First-principles data

| Crystal | Space group | System | Theory | Result |
|---|---|---|---|---|
| monoclinic hafnium(IV) oxide | - | complex of Y substituting for Hf and an O vacancy defect, charge 0, spin 1/2, on the O site with 3 Hf at a mean 2.08 Å, about C1 symmetry, nucleus: O with 2 Hf at 2.02 to 2.04 Å and 1 Y at 2.23 Å, 3.68 Å from the atom with the most spin | hybrid DFT (HSE06) | isotropic ¹⁷O hyperfine constant A_iso -6.45 MHz; b(¹⁷O) in A∥ = a + 2b -1.85 MHz; quadrupolar coupling constant χ of oxygen-17 1.36 MHz; electric field gradient asymmetry parameter 0.42; Voronoi spin population of the atom 0.029 electrons; spin-up minus spin-down s occupation in the atom's PAW sphere 0.001 electrons |
| alpha-quartz silicon(IV) oxide | No. 154 | complex of N substituting for O and interstitial F, charge +1, spin 1/2, about C1 symmetry, nucleus: O with 2 Si at 1.58 to 1.64 Å, 2.63 Å from the atom with the most spin | DD-PBE0 on HSE06 geometries | isotropic ¹⁷O hyperfine constant A_iso -4.93 MHz; b(¹⁷O) in A∥ = a + 2b -3.19 MHz; quadrupolar coupling constant χ of oxygen-17 -5.00 MHz; Voronoi spin population of the atom 0.015 electrons |